| formula | symmetry | case | theory | remark | result |
|---|---|---|---|---|---|
| Al$_5$As$_3$Sb$_2$ | Imm2 | biaxially strained by +1% in the (001) plane | r²SCAN | without LO-TO splitting | highest-frequency Γ mode without LO–TO splitting 353 cm^-1 |
| Cd$_8$S$_2$Te$_3$Se$_3$ | P1 | - | r²SCAN | - | directionally averaged hole effective mass (harmonic mean) 0.298 m₀; maximum phonon frequency at Γ (simulation cell) 262.9 cm^-1; mixing enthalpy with respect to Pmn21 Cd$_4$SSe$_3$ and Pmn21 Cd$_4$STe$_3$ 5.856 meV per atom |
| ZnMg$_2$O$_3$ | I4/mmm | at 8 gigapascals | GGA-PBEsol | - | V/N 9 A^3/atom |
| Ni$_2$CuFe$_3$Ge$_2$ | Fmmm | - | HSE | doubtful; without LO-TO splitting | highest-frequency Γ mode without LO–TO splitting 288 cm^-1 |